wurtzite aluminum nitride, defect pair of substitutional O on the N site and substitutional Zr on the Al site, charge -2, C1 symmetry, atom: the defect's O, with 3 Al and 1 Zr as neighbours | r2SCAN | Einstein frequency along the stiffest axis (all other atoms fixed) 684 cm^-1 | Einstein-oscillator wavenumber ν̃_E for one atom vibrating along its second-stiffest axis in an otherwise rigid lattice 608 cm^-1 | lowest vibrational wavenumber from the single-atom partial Hessian (all other atoms frozen) 399 cm^-1
4H-silicon carbide (P6_3mc), defect pair of substitutional As on the Si site and substitutional Cl on the C site, 4H polytype, charge +2, Cs symmetry, atom: the defect's Cl, with 3 Si and 1 As as neighbours | RPBE at r2SCAN's lattice | Einstein frequency along the stiffest axis (all other atoms fixed) 298 cm^-1
quartz-type germanium dioxide, defect pair of substitutional Al on the Ge site and substitutional P on the Ge site, charge 0, C1 symmetry, atom: the defect's P, with 4 O as neighbours | r2SCAN | Einstein frequency along the stiffest axis (all other atoms fixed) 809 cm^-1 | Einstein-oscillator wavenumber ν̃_E for one atom vibrating along its second-stiffest axis in an otherwise rigid lattice 713 cm^-1 | lowest vibrational wavenumber from the single-atom partial Hessian (all other atoms frozen) 701 cm^-1
zinc-blende aluminum arsenide (F-43m), defect pair of substitutional C on the As site and a H interstitial, charge 0, C3v symmetry, atom: the defect's H, with 1 C as neighbours | r2SCAN | Einstein frequency along the stiffest axis (all other atoms fixed) 2599 cm^-1 | Einstein-oscillator wavenumber ν̃_E for one atom vibrating along its second-stiffest axis in an otherwise rigid lattice 591 cm^-1 | lowest vibrational wavenumber from the single-atom partial Hessian (all other atoms frozen) 579 cm^-1
cubic scandium oxide (Ia-3), defect pair of substitutional Al on the Sc site and substitutional Zr on the Sc site, charge 0, C1 symmetry, atom: the defect's Al, with 6 O as neighbours | PBEsol at r2SCAN's lattice | Einstein frequency along the stiffest axis (all other atoms fixed) 404 cm^-1
monoclinic ZrO2 (P21/c), C on O's site next to Ga on Zr's site, charge +1, at a 3-fold site of O, C1 symmetry, atom: the defect's C, with 2 O, 1 Ga and 1 Zr as neighbours | r2SCAN (remark: the structure may be metastable in r2SCAN) | Einstein frequency along the stiffest axis (all other atoms fixed) 902 cm^-1 | Einstein-oscillator wavenumber ν̃_E for one atom vibrating along its second-stiffest axis in an otherwise rigid lattice 719 cm^-1 | lowest vibrational wavenumber from the single-atom partial Hessian (all other atoms frozen) 571 cm^-1
zinc-blende GaSb (F-43m), Be on Ga's site next to a vacancy of Sb, charge 0, Cs symmetry, atom: the defect's Be, with 3 Sb as neighbours | r2SCAN | Einstein frequency along the stiffest axis (all other atoms fixed) 502 cm^-1 | Einstein-oscillator wavenumber ν̃_E for one atom vibrating along its second-stiffest axis in an otherwise rigid lattice 501 cm^-1 | lowest vibrational wavenumber from the single-atom partial Hessian (all other atoms frozen) 251 cm^-1
zinc-blende gallium arsenide (F-43m), defect pair of substitutional C on the As site and a vacancy on the As sublattice, charge 0, C1 symmetry, atom: the defect's C, with 4 Ga as neighbours | r2SCAN | Einstein frequency along the stiffest axis (all other atoms fixed) 594 cm^-1 | Einstein-oscillator wavenumber ν̃_E for one atom vibrating along its second-stiffest axis in an otherwise rigid lattice 547 cm^-1 | lowest vibrational wavenumber from the single-atom partial Hessian (all other atoms frozen) 498 cm^-1
ordered Hf0.5Zr0.5O2 (Pc), defect pair of substitutional Mg on the Hf site and substitutional Si on the Hf site, polar orthorhombic phase, Hf and Zr in alternate (001) planes, charge -2, C1 symmetry, atom: the defect's Si, with 4 O, 1 Zr and 1 Mg as neighbours | r2SCAN | Einstein frequency along the stiffest axis (all other atoms fixed) 728 cm^-1 | Einstein-oscillator wavenumber ν̃_E for one atom vibrating along its second-stiffest axis in an otherwise rigid lattice 631 cm^-1 | lowest vibrational wavenumber from the single-atom partial Hessian (all other atoms frozen) 535 cm^-1
h-boron nitride (P6_3/mmc), defect pair of a N antisite on the B site and substitutional O on the N site, at the measured lattice, charge +1, Cs symmetry, atom: the defect's N, with 2 N as neighbours | HSE06 | Einstein frequency along the stiffest axis (all other atoms fixed) 1042 cm^-1
o-hafnium oxide (Pca2_1), defect pair of substitutional C on the O site and substitutional Si on the Hf site, charge +1, at a 4-fold site of O, C1 symmetry, atom: the defect's C, with 1 O, 1 Si and 2 Hf as neighbours | r2SCAN | Einstein frequency along the stiffest axis (all other atoms fixed) 852 cm^-1 | Einstein-oscillator wavenumber ν̃_E for one atom vibrating along its second-stiffest axis in an otherwise rigid lattice 645 cm^-1 | lowest vibrational wavenumber from the single-atom partial Hessian (all other atoms frozen) 381 cm^-1
A-lanthanum oxide, defect pair of substitutional Al on the La site and substitutional Si on the La site, charge -1, C1 symmetry, atom: the defect's Al, with 4 O as neighbours | r2SCAN (remark: the structure may be metastable in r2SCAN) | Einstein frequency along the stiffest axis (all other atoms fixed) 532 cm^-1 | Einstein-oscillator wavenumber ν̃_E for one atom vibrating along its second-stiffest axis in an otherwise rigid lattice 504 cm^-1 | lowest vibrational wavenumber from the single-atom partial Hessian (all other atoms frozen) 448 cm^-1